Simulation summary

When Al2AsSb (Pmc21) is calculated with PBEsol, the energy of formation is -0.25 eV/atom.
We ran HSE06 on PtCa2P (Amm2) (remark: doubtful: it includes the strain energy of another functional's geometry) and found that its energy of formation is -1.05 eV/atom.
When Ti3Sc5N8 (R-3m) is calculated with WC (remark: doubtful: it includes the strain energy of another functional's geometry), the energy of formation is -2.02 eV/atom.
We ran HSE06 on Ga2AgPt2 (P4/mbm) (remark: doubtful: it includes the strain energy of another functional's geometry) and found that its energy of formation is -0.63 eV/atom.
We ran PBEsol on GaAlSr2P4O16 (C2/m) and found that its energy of formation is -2.49 eV/atom.
We ran HSE06 on Y2FeGa6 (Fm-3m) (remark: doubtful) and found that its energy of formation is -0.53 eV/atom.
When Sn2W2Te5S3 (P1) is calculated with HSE06 (remark: doubtful: it includes the strain energy of another functional's geometry), the energy of formation is -0.03 eV/atom.
When RuFeScCP (Cmc21) is calculated with r2SCAN, the energy of formation is -0.64 eV/atom.
When V5MnB8 (C2) is calculated with r2SCAN, the energy of formation is -0.79 eV/atom.
We ran rVV10 on Cd4I5Br3 (Pm) (remark: doubtful: it relaxed to a cell whose proportions differ from the given one's by over 8%) and found that its energy of formation is -0.99 eV/atom.
We ran HSE06 on InZr2N (R-3m) (remark: doubtful: it includes the strain energy of another functional's geometry) and found that its energy of formation is -1.15 eV/atom.
When LaMg5Sr4 (P4/mmm) is calculated with r2SCAN, the energy of formation is -0.06 eV/atom.
We ran PET-OMat-S (machine-learned potential) on PtY2 (Pnma) and found that its energy of formation is -0.94 eV/atom.
When BiTa3Li12O16 (R3m) is calculated with PBEsol, the energy of formation is -2.31 eV/atom.
We ran PBEsol on Co2La3Si2N3 (I4/mmm) and found that its energy of formation is -1.20 eV/atom.
We ran PBEsol on Ru3Ni5Si12 (C222) and found that its energy of formation is -0.35 eV/atom.